{"formula": "tetragonal YCo9Si4", "sg": "I4/mcm", "xc": "DFT-r2SCAN", "relative gain in the moments on expanding the lattice by 1% in volume [%]": 0.86}